At the PBEsol on HSE06 geometries level, the model's 3 O atoms bonded to two Hf and one Si in the amorphous SiO2 on the channel's lower face in a stack of HfO2/SiO2/(001) Si heterostructure (remark: atoms' shifts narrowly missed their lab check; one small model of the interface; includes this model's interface dipole) shows a mean ΔE_B(O 1s) (initial state, relative to mean E_B inside amorphous SiO2 on the channel top surface) of 0.25 eV, a minimum initial-state O 1s core-level shift relative to the mean binding energy inside the amorphous SiO2 on the top surface of the channel of 0.10 eV and a max. initial-state O 1s BE shift vs. the mean line inside a-SiO2 on the channel's top face of 0.43 eV. At the B2GP-PLYP-D3(BJ)//ωB97X-D3(BJ) level, vapor-phase Ni(CO)3(PF3) splitting into neutral Ni(CO)2(PF3) and CO fragments (remark: not checked against measurements) shows a BDE(0 K) of 1.78 eV. According to RPBE-D3//r²SCAN+rVV10, NbCl5 adsorbed on a bare anatase TiO2(101) slab (coverage 0.86 per nm², reacted: split into NbCl4 (on O and Ti) and Cl (on Ti), 1 Nb-Cl bond opened) (remark: not checked against measurements; other products may be lower) has a reactive adsorption energy from the gas (negative if exothermic) of -1.79 eV. According to rev-vdW-DF2//r²SCAN+rVV10, the reaction O-H* + Hf(NMe2)4 → O-Hf(NMe2)3* + HNMe2 (Hf(NMe2)4 = tetrakis(dimethylamido)hafnium) at a full inhibitor layer of aniline (bound by aniline + OH* → C6H6N* + H2O; 4.2 per nm²) on OH-terminated amorphous HfO2 (6.7 OH nm⁻²) (supercell area of 1.19 nm²) (remark: not checked against measurements; a surface atom is drawn up, over an unknown barrier; one patch of a glass that a learned potential made) has a reaction energy with the products still adsorbed, referenced to the separated reactants of 0.19 eV and a ΔE, separated reactants → separated products of 0.51 eV. At the r²SCAN+rVV10 level, the etch step (*O)3Si(OH) + H2O(g) → (*O)2Si(OH)2 + *OH (H2O breaking the Si-O back bond) on amorphous SiO2 with 1.4 × 10¹⁴ free OH groups/cm² (at the silicon atom originally bound to oxygen at 1.62, 1.64, 1.64 and 1.66 Å, with the 1.66 Å bond being cleaved, 1.45 nm² slab model) (remark: one patch of a glass that a learned potential made; one site of one small amorphous model; the surface is metastable, as it has a lower form) shows a ΔE_ZPE of adsorption into the pre-reaction state of 0.15 eV. According to HSE06, the V_Ge defect in zincblende Si0.5Ge0.5 (an ordered alloy, charge -3, spin 1/2, about C2v symmetry, nucleus: Ge with 4 Si at 2.41 to 2.46 Å, 4.35 Å from the atom with the most spin, mean of 4 alike) (remark: a lower, rearranged state exists; the state is in doubt; the isotropic part lacks core polarization) has an isotropic ⁷³Ge hyperfine constant of -6.36 MHz and an anisotropic ⁷³Ge hyperfine coupling constant b (A∥ = a + 2b) of -0.80 MHz. According to LC-ωPBE-D3(BJ)/SMD//B3LYP-D4, the aqueous cleavage of the Si-O bond of SiF3-OB(OH)2 (a cluster model of borosilicate glass) by HF2⁻ (3 further explicit waters, etchant at 1 mol/L, associative path) (remark: this method missed its lab check) has a Gibbs free energy of association of the separated reactants into the reactant complex at 25 °C of 20.8 kJ mol⁻¹, a Gibbs free energy of the first intermediate (adduct) relative to the separated reactants at 25 °C of -25.9 kJ mol⁻¹, a ΔG(separated reactants → TS2) for Si–O bond formation with transfer of H at 25 °C of -2.9 kJ mol⁻¹, a Gibbs free energy of the second intermediate (adduct) relative to the separated reactants at 25 °C of -21.4 kJ mol⁻¹, a TS3 Gibbs energy vs. free reactants (2 H transfers, 25 °C) of -18.0 kJ mol⁻¹ and a relative free energy ΔG of the adduct INT3 at 25 °C with the separated reactants as reference of -20.3 kJ mol⁻¹. At the r²SCAN+rVV10 level, a short-circuited metal-ferroelectric-metal capacitor of P4mm BaTiO3(001) with LaO-terminated LaNiO3(001) as the metal (17 cation planes thick, ending in TiO2, cubic perovskite LaNiO3 strained to fit the film, abrupt single-domain model, planes counted from the interface that the polarization points away from) (remark: not checked against measurements) shows a local cation–anion polar displacement normal to the interface at cation plane 7 of 0.08 Å, a local cation–anion polar displacement normal to the interface at cation plane 8 of 0.06 Å, a local cation–anion polar displacement normal to the interface at cation plane 9 of 0.08 Å, a local cation–anion polar displacement normal to the interface at cation plane 10 of 0.06 Å, a local cation–anion polar displacement normal to the interface at cation plane 11 of 0.08 Å and a local cation–anion polar displacement normal to the interface at cation plane 12 of 0.06 Å. At the PBE0-D3(BJ)/SMD//B3LYP-D4 level, the aqueous Si(NH2)3-NHCH3 + OH⁻ reaction (Si–N cleavage, SiCN cluster model) (extra explicit waters: 3, etchant: 1 M, mechanism: associative) (remark: this method missed its lab check; in ωB97M-V/SMD it lies below a neighboring minimum, so is no barrier from that side) shows a TS2 free energy referenced to the free reactants (H-transfer step, T = 25 °C) of 40.0 kJ mol⁻¹ and a Gibbs free energy of TS3 (Si-N bond cleavage) relative to the separated reactants at 25 °C of 24.0 kJ mol⁻¹. According to rev-vdW-DF2, the reaction Si(CH3)2(N(C(CH3)(NCH(CH3)2))(CH(CH3)2))* → Si(CH3)(N(C(CH3)(NCH(CH3)2))(CH(CH3)2))* + CH3* on Cu(111) (remark: this method missed its lab check; a lower path, on which other bonds change too, may exist; the barrier may be too low, as DFT didn't follow the whole path) has an activation energy from the adsorbed reactant of 1.54 eV. According to r²SCAN+rVV10, one triplet O2 molecule in hydrogenated amorphous silicon carbon nitride (SiCN:H) with 21 at.% H (model composition Si46N32C26H28) (bottleneck in one cell, ring of 9 Si + 4 C + 5 N, center 1.37 Å from the closest atom of the pristine glass, closest contact d(O–H) = 1.74 Å) (remark: not checked against measurements; the glass is a bond-switching model; the search can miss sites where the gas takes an electron or reacts; for the intact gas, which may also react with the glass; another electronic state may be lower) has a permeation barrier (highest point on the lowest-barrier path through the glass, relative to the free gas) of 1.81 eV, a percolation barrier for diffusion through the glass, measured from the deepest site of 1.89 eV and a zero-point contribution to the permeation barrier of 0.05 eV. According to r²SCAN ΔSCF on r²SCAN+rVV10 geometries, a surface Ru atom (bonded to 6 Al and 4 Ru, and to Cl of the adsorbate; 0.1 Å above the adsorbate-free surface's top heavy atom; one of 3 alike) beside intact adsorbed MoOCl4 on bare RuAl(110) surface (θ = 1.00 nm⁻²) (remark: its lab check passed, but had no case like this; at best metastable, as a reacted form is lower) has a Ru 3d5/2 CLS relative to the substrate component of 0.07 eV, a Ru 3d5/2 initial-state shift vs. the substrate line of 0.16 eV and a Ru 3d5/2 final-state shift vs. the substrate line of -0.09 eV.